HSE06 on r²SCAN geometries run on a-InZnO (In:Zn = 1:2), O atom (bonded to 1 In and 3 Zn; 2.73 Å from the defect) at an O vacancy holding one H (charge +1; as H on metal; the missing O was bonded to 1 In and 3 Zn; nearest metals Zn at 1.7 Å, Zn at 2.0 Å, Zn at 2.3 Å, In at 2.8 Å and In at 3.1 Å) (remark: such values missed their lab check; a learned potential made the glass; includes a lasting rearrangement of the glass; the sign means little, as η is near 1) finished: ¹⁷O quadrupole coupling constant (C_Q) = -2.39 MHz
r2SCAN run on amorphous multicomponent oxide with In, Ga and Zn cations in a mole ratio of 1:4:1, O atom (bonded to 1 In and 2 Ga; to 2 In and 2 Ga without the defect; 2.57 Å from the defect) at an O vacancy with one H 2.5 Å away (charge +1; as H on metal; the missing O was bonded to 3 Ga; the metals nearest to the vacant site are Ga at 1.8 Å, Ga at 2.2 Å, Ga at 2.3 Å, Zn at 2.8 Å and Ga at 3.1 Å) (remark: such values missed their lab check; a learned potential made the glass) finished: ¹⁷O quadrupole coupling constant (C_Q) = 3.98 MHz, quadrupole asymmetry parameter η = 0.28
r2SCAN run on a-GaZnO (Ga:Zn = 1:5), O atom (bonded to 4 Zn; 3.96 Å from the defect) at interstitial H (charge -1; as H on metal; nearest metals Zn at 1.7 Å, Zn at 1.8 Å, Zn at 2.8 Å, Zn at 3.3 Å and Zn at 3.4 Å) (remark: such values missed their lab check; a learned potential made the glass; usually not the lowest form at this charge) finished: ¹⁷O quadrupole coupling constant (C_Q) = -2.37 MHz, quadrupole asymmetry parameter η = 0.34
r²SCAN with semicore states run on amorphous In-Ga oxide (In:Ga = 1:5), O atom (bonded to 2 Ga at 1.77 to 1.81 Å), defect-free, quenched sample 6 (remark: such values missed their lab check; a learned potential made the glass) finished: ¹⁷O quadrupole coupling constant (C_Q) = 5.06 MHz
LAK on r²SCAN geometries run on amorphous multicomponent oxide with In, Ga and Zn cations in a mole ratio of 2:1:1, O atom (neighbours Ga at 1.84 Å (which has 4 O), In at 2.15 Å (5 O), In at 2.16 Å (6 O); 3.11 Å from the defect) at an O vacancy with one H 2.1 Å away (charge -1; as H on metal; the missing O was bonded to 2 In and 1 Ga; the metals nearest to the vacant site are Ga at 1.5 Å, In at 1.7 Å, In at 2.3 Å, Ga at 3.8 Å and In at 3.9 Å) (remark: such values missed their lab check; a learned potential made the glass; metals trap two of the electrons, and in HSE06 such forms are almost never as stable as charge +1) finished: ¹⁷O quadrupole coupling constant (C_Q) = -3.84 MHz, quadrupole asymmetry parameter η = 0.73
HSE06 on r²SCAN geometries run on amorphous multicomponent oxide with In, Ga and Zn cations in a mole ratio of 1:2:1, O atom (bonded to 2 Ga and 1 Zn; 3.83 Å from the defect) at interstitial H (charge +1; as a hydroxyl; nearest metals Ga at 2.5 Å, In at 2.7 Å, In at 3.0 Å, Zn at 3.0 Å and Ga at 3.1 Å) (remark: such values missed their lab check; a learned potential made the glass) finished: ¹⁷O quadrupole coupling constant (C_Q) = 5.91 MHz
HSE06 on r²SCAN geometries run on amorphous In-Ga-Zn oxide (In:Ga:Zn = 2:3:1), O atom (bonded to 3 In; 3.32 Å from the defect) at an O vacancy with one H 2.5 Å away (charge -1; as H on metal; the missing O was bonded to 2 In, 1 Ga and 1 Zn; the metals nearest to the vacant site are In at 1.6 Å, Ga at 1.7 Å, Zn at 2.3 Å, In at 2.6 Å and In at 3.5 Å) (remark: such values missed their lab check; a learned potential made the glass; metals trap two of the electrons, and in HSE06 such forms are almost never as stable as charge +1) finished: ¹⁷O quadrupole coupling constant (C_Q) = 4.97 MHz
HSE06 on r²SCAN geometries run on a-InGaO (In:Ga = 1:2), O atom (bonded to 2 In and 2 Ga; 3.82 Å from the defect) at an O vacancy holding one H (charge -1; as H on metal; the missing O was bonded to 3 In and 1 Ga; nearest metals Ga at 1.8 Å, In at 2.2 Å, In at 2.4 Å, In at 2.7 Å and Ga at 2.8 Å) (remark: such values missed their lab check; a learned potential made the glass; metals trap two of the electrons, and in HSE06 such forms are almost never as stable as charge +1; includes a lasting rearrangement of the glass) finished: ¹⁷O quadrupole coupling constant (C_Q) = -3.17 MHz
LAK on r²SCAN geometries run on a-InGaO (In:Ga = 1:1), O atom (bonded to 2 In and 1 Ga at 1.83 to 2.10 Å), defect-free, melt-quenched sample 6 (remark: such values missed their lab check; a learned potential made the glass) finished: ¹⁷O quadrupole coupling constant (C_Q) = 3.72 MHz
HSE06 on r²SCAN geometries run on amorphous InGaZnO4 generated with a cooling rate of 3 K/ps, O atom (bonded to 1 In, 1 Ga and 1 Zn; 2.60 Å from the defect) at an O vacancy holding two H (charge 0; as two H on metals; the missing O was bonded to 2 In and 2 Zn; nearest metals In at 2.0 Å, Zn at 2.0 Å, Zn at 2.2 Å, In at 2.7 Å and Ga at 3.3 Å) (remark: such values missed their lab check; a learned potential made the glass) finished: ¹⁷O quadrupole coupling constant (C_Q) = 4.81 MHz
LAK on r²SCAN geometries run on amorphous In-Ga-Zn oxide (In:Ga:Zn = 10:1:1), O atom (bonded to 4 In; 3.08 Å from the defect) at interstitial H (charge -1; as a hydroxyl; nearest metals In at 2.4 Å, In at 2.5 Å, In at 2.7 Å, In at 2.9 Å and Ga at 3.2 Å) (remark: such values missed their lab check; a learned potential made the glass; it may ionize in a larger cell; metals trap two of the electrons, and in HSE06 such forms are almost never as stable as charge +1; includes a lasting rearrangement of the glass; the sign means little, as η is near 1) finished: ¹⁷O quadrupole coupling constant (C_Q) = -3.20 MHz
r2SCAN run on a-GaZnO (Ga:Zn = 1:2), O atom (bonded to 1 Ga and 3 Zn; 3.03 Å from the defect) at interstitial H (charge +1; as a hydroxyl; nearest metals Ga at 2.4 Å, Zn at 2.4 Å, Zn at 2.5 Å, Zn at 2.9 Å and Zn at 3.0 Å) (remark: such values missed their lab check; a learned potential made the glass; includes a lasting rearrangement of the glass; the sign means little, as η is near 1) finished: ¹⁷O quadrupole coupling constant (C_Q) = -2.44 MHz, quadrupole asymmetry parameter η = 0.94
r²SCAN with semicore states run on amorphous multicomponent oxide with In, Ga and Zn cations in a mole ratio of 5:1:3, O atom (bonded to 2 In and 2 Zn at 1.99 to 2.19 Å), defect-free, melt-quenched sample 6 (remark: such values missed their lab check; a learned potential made the glass) finished: ¹⁷O quadrupole coupling constant (C_Q) = 3.38 MHz
HSE06 on r²SCAN geometries run on a-GaZnO (Ga:Zn = 1:1), O atom (bonded to 1 Ga and 2 Zn; 2.89 Å from the defect) at interstitial H (charge -1; as H on metal; nearest metals Zn at 1.6 Å, Zn at 1.6 Å, Ga at 2.7 Å, Ga at 3.0 Å and Ga at 3.4 Å) (remark: such values missed their lab check; a learned potential made the glass; usually not the lowest form at this charge; includes a lasting rearrangement of the glass) finished: ¹⁷O quadrupole coupling constant (C_Q) = 5.23 MHz
LAK on r²SCAN geometries run on a-InZnO (In:Zn = 1:5), O atom (bonded to 3 In and 1 Zn; 3.78 Å from the defect) at interstitial H (charge +1; as a hydroxyl; nearest metals Zn at 2.4 Å, Zn at 2.5 Å, Zn at 2.5 Å, Zn at 2.6 Å and Zn at 2.6 Å) (remark: such values missed their lab check; a learned potential made the glass; includes a lasting rearrangement of the glass; the sign means little, as η is near 1) finished: ¹⁷O quadrupole coupling constant (C_Q) = -2.43 MHz
r²SCAN with semicore states run on amorphous multicomponent oxide with In, Ga and Zn cations in a mole ratio of 3:2:1, O atom (bonded to 3 In and 1 Ga at 1.85 to 2.52 Å), defect-free, melt-quenched sample 5 (remark: such values missed their lab check; a learned potential made the glass) finished: ¹⁷O quadrupole coupling constant (C_Q) = 3.05 MHz
LAK on r²SCAN geometries run on amorphous multicomponent oxide with In, Ga and Zn cations in a mole ratio of 2:1:3, O atom (bonded to 1 In and 3 Zn at 1.93 to 2.19 Å), defect-free, melt-quenched sample 7 (remark: such values missed their lab check; a learned potential made the glass) finished: ¹⁷O quadrupole coupling constant (C_Q) = -1.93 MHz
r2SCAN run on a-GaZnO (Ga:Zn = 5:1), O atom (neighbours Ga at 1.85 Å (which has 5 O), Ga at 1.87 Å (4 O), Ga at 2.02 Å (5 O); 1.45 Å from the defect) at an O vacancy (charge +2; the missing O was bonded to 3 Ga; nearest metals Ga at 1.8 Å, Ga at 2.0 Å, Ga at 2.4 Å, Ga at 3.2 Å and Ga at 3.2 Å) (remark: such values missed their lab check; a learned potential made the glass) finished: ¹⁷O quadrupole coupling constant (C_Q) = 5.90 MHz, quadrupole asymmetry parameter η = 0.17
LAK on r²SCAN geometries run on amorphous multicomponent oxide with In, Ga and Zn cations in a mole ratio of 3:1:2, O atom (bonded to 3 In and 1 Zn; 3.16 Å from the defect) at an O vacancy holding two H (charge 0; as two H on metals; the missing O was bonded to 4 In; nearest metals In at 2.1 Å, In at 2.2 Å, In at 2.5 Å, In at 2.5 Å and Ga at 3.6 Å) (remark: such values missed their lab check; a learned potential made the glass) finished: ¹⁷O quadrupole coupling constant (C_Q) = -2.16 MHz
LAK on r²SCAN geometries run on a-InGaO (In:Ga = 2:1), O atom (bonded to 2 In and 1 Ga; 3.45 Å from the defect) at interstitial H (charge +1; as a hydroxyl; nearest metals Ga at 2.3 Å, In at 2.4 Å, Ga at 2.6 Å, In at 3.0 Å and In at 3.4 Å) (remark: such values missed their lab check; a learned potential made the glass) finished: ¹⁷O quadrupole coupling constant (C_Q) = 4.36 MHz
HSE06 on r²SCAN geometries run on amorphous Ga2O3 (a-Ga2O3), O atom (bonded to 3 Ga; 3.53 Å from the defect) (the higher in coupling of 2 such) at interstitial H (charge -1; as a hydroxyl; nearest metals Ga at 2.4 Å, Ga at 2.4 Å, Ga at 2.5 Å, Ga at 3.0 Å and Ga at 3.2 Å) (remark: such values missed their lab check; a learned potential made the glass; metals trap two of the electrons) finished: ¹⁷O quadrupole coupling constant (C_Q) = 5.70 MHz
LAK on r²SCAN geometries run on amorphous multicomponent oxide with In, Ga and Zn cations in a mole ratio of 3:1:1, O atom (bonded to 3 In; 3.58 Å from the defect) at an O vacancy (charge +2; the missing O was bonded to 3 In and 1 Zn; nearest metals Zn at 2.1 Å, In at 2.3 Å, In at 2.4 Å, In at 2.6 Å and Ga at 3.8 Å) (remark: such values missed their lab check; a learned potential made the glass) finished: ¹⁷O quadrupole coupling constant (C_Q) = 4.96 MHz
HSE06 on r²SCAN geometries run on amorphous multicomponent oxide with In, Ga and Zn cations in a mole ratio of 1:3:6, O atom (bonded to 1 In, 1 Ga and 1 Zn; 4.00 Å from the defect) at an O vacancy holding two H (charge 0; as two H on metals; the missing O was bonded to 1 Ga and 3 Zn; nearest metals Ga at 1.6 Å, Zn at 2.1 Å, Zn at 2.2 Å, Zn at 2.7 Å and Zn at 3.4 Å) (remark: such values missed their lab check; a learned potential made the glass) finished: ¹⁷O quadrupole coupling constant (C_Q) = 4.18 MHz
r2SCAN run on amorphous multicomponent oxide with In, Ga and Zn cations in a mole ratio of 1:1:2, O atom (bonded to 1 In, 1 Ga and 1 Zn; 3.13 Å from the defect) at an O vacancy holding one H (charge +1; as H on metal; the missing O was bonded to 1 Ga and 2 Zn; nearest metals Ga at 1.9 Å, Zn at 1.9 Å, Zn at 2.5 Å, Ga at 3.3 Å and Zn at 3.4 Å) (remark: such values missed their lab check; a learned potential made the glass) finished: ¹⁷O quadrupole coupling constant (C_Q) = 5.47 MHz, quadrupole asymmetry parameter η = 0.61